Calculated properties

## La2Cu2Sn (Cmmm), (061) surface
DFT-r2SCAN results
surface energy: 0.9 J m-2